First-principles data

Nb8In (space group I4/mmm) by PBEsol (remark: without LO-TO splitting) -> top zone-centre optical mode 231 1/cm